- wurtzite AlN [P63mc], interstitial C, charge 0, spin 1, about Cs symmetry, nucleus: Al with 3 N at 1.86 to 1.87 Å and 1 C at 1.91 Å, 1.91 Å from the atom with the most spin, mean of 2 alike: PBEsol on HSE06 geometries (remark: the ground state is unsure) aluminum-27 nuclear quadrupole coupling eQV_zz/h 5.41 MHz, net unpaired spin inside the atomic Voronoi polyhedron 0.083 electrons
- alpha-Al$_{2}$O$_{3}$ [R-3c, No. 167], Ga incorporated on the Al sublattice, charge +1, spin 1/2, about C1 symmetry, nucleus: Al with 6 O at 1.85 to 1.97 Å, 3.33 Å from the atom with the most spin: DD-PBE0 on HSE06 geometries (remark: the sign means little, as η is near 1) aluminum-27 nuclear quadrupole coupling eQV_zz/h 2.12 MHz